compound	system	method	result
the reactant complex of the gas-phase protolysis Ni(acac)2 + CH3OH → Ni(CH3O)(acac) + Hacac	triplet; Hacac: acetylacetone (enol), acac: acetylacetonate	ωB97X-V	H–O separation for the bond created by the reaction 2.18 angstrom; Mayer bond order of the H–O bond formed in the reaction 0.02
the gas-phase reaction CoCp(CO) + B(OH)(OSiH3)2 → CoH(OB(OSiH3)2)Cp(CO)	second reactant: a molecular model of boron's hydroxyl; surface modeled: silica	ωB97X-D3(BJ)	d(H–O) of the broken bond in the product 2.36 angstrom; product Mayer bond order for the broken hydrogen–oxygen bond 0.00; new Co–H bond length in the product 1.44 angstrom; Mayer bond order between the newly bonded Co and H atoms in the product 0.83; new Co–O bond length in the product 1.87 angstrom; Mayer bond order between the newly bonded Co and O atoms in the product 0.68
product complex of the gas-phase reaction Al(CH3CH(CH3)O)(CH3)2 + HOSiH2OSiH2OH → Al(OSiH2OSiH2OH)(CH3)2 + CH3CH(CH3)OH	singlet; second reactant: a molecular model of a pair of neighbouring silanols; surface modeled: silica	ωB97X-D3(BJ)	H–O separation for the bond created by the reaction 0.99 angstrom; Mayer bond order of the H–O bond formed in the reaction 0.87
reactant complex (RC) of CH₃C(O)OH(g) + cyclo[OSiH₂OSiH₂](g) → CH₃C(O)OSiH₂OSiH₂OH(g)	singlet; second reactant: a molecular model of a siloxane ring of two Si; surface modeled: silica	ωB97X-D3(BJ)	H–O distance (bond broken in the reaction) 1.01 angstrom; Mayer bond order for the hydrogen–oxygen bond that undergoes cleavage in the reaction 0.90; Si–O distance (bond broken in the reaction) 1.72 angstrom; Mayer bond order for the silicon–oxygen bond that undergoes cleavage in the reaction 0.89; H–O separation for the bond created by the reaction 1.59 angstrom; Mayer bond order of the H–O bond formed in the reaction 0.14
transition state of the gas-phase reaction CoCp(CO) + Si(OH)2(OSiH3)2 → CoH(OSi(OH)(OSiH3)2)Cp(CO)	singlet path; second reactant: a molecular model of a geminal silanol; surface modeled: silica	ωB97X-D3(BJ)	r(H–O) for the bond being broken 1.38 angstrom; H-O Mayer bond order (breaking bond) 0.26; r(Co–H) for the bond being formed 1.48 angstrom; Co–H Mayer bond order (forming bond) 0.61; r(Co–O) for the bond being formed 1.93 angstrom; Co–O Mayer bond order (forming bond) 0.52
transition state for Si(OCH₃)₃(CH₂CH₂CH₃) + Si(OH)(CH₃)(OSiH₃)₂ → Si(CH₃)(OSiH₃)₂(OSi(OCH₃)₂(CH₂CH₂CH₃)) + CH₃OH in the gas phase	singlet path; second reactant: a molecular model of a silanol beside a methyl; surface modeled: a low-k organosilicate	ωB97X-D3(BJ)	r(H–O) for the bond being formed 1.15 angstrom; H–O Mayer bond order (forming bond) 0.54
transition state of the gas-phase silylation MoO2(acac)2 + SiH4 → MoO2(SiH3)(acac) + Hacac	singlet path; Hacac: acetylacetone (enol), acac: acetylacetonate	ωB97X-V	r(H–O) for the bond being formed 1.39 angstrom; H–O Mayer bond order (forming bond) 0.25
the transition state of the gas-phase reaction Si(OCH3)3(CH2CH2CH3) + SiH3OH → Si(OCH3)2(OSiH3)(CH2CH2CH3) + CH3OH	singlet path; second reactant: a molecular model of a lone silanol, in its smallest model; surface modeled: silica	ωB97X-D3(BJ)	r(H–O) for the bond being formed 1.14 angstrom; H–O Mayer bond order (forming bond) 0.56
transition state of the gas-phase reaction Hf(CH3O)3Cp + SiH3OH → Hf(OSiH3)(CH3O)2Cp + CH3OH	singlet path; second reactant: a molecular model of a lone silanol, in its smallest model; surface modeled: silica	ωB97X-D3(BJ)	r(H–O) for the bond being formed 1.24 angstrom; H–O Mayer bond order (forming bond) 0.43
transition state for Si(CH₃)₃(OCH₃) + SiF(OH)(OSiH₃)₂ → Si(CH₃)₃(OSiF(OSiH₃)₂) + CH₃OH in the gas phase	singlet path; second reactant: a molecular model of a silanol beside a fluoride; surface modeled: silica	ωB97X-D3(BJ)	r(H–O) for the bond being formed 1.03 angstrom; H–O Mayer bond order (forming bond) 0.75
gas-phase reaction Al(CH3CH(CH3)O)(CH3)2 + Si(OH)2(OSiH3)2 → Al(OSi(OH)(OSiH3)2)(CH3)2 + CH3CH(CH3)OH	second reactant: a molecular model of a geminal silanol; surface modeled: silica	ωB97X-D3(BJ)	H–O internuclear separation for the new bond in the second-listed product 0.96 angstrom; MBO(H–O) for the new bond in the second product 0.98
transition state of the gas-phase reaction Al(CH3CH(CH3)O)(CH3)2 + cyclo[NHSiH2NHSiH2] → Al(cyclo[NSiH2NHSiH2])(CH3)2 + CH3CH(CH3)OH	singlet path; second reactant: a molecular model of a silazane ring of two Si; surface modeled: silicon nitride	ωB97X-D3(BJ)	r(H–O) for the bond being formed 1.22 angstrom; H–O Mayer bond order (forming bond) 0.47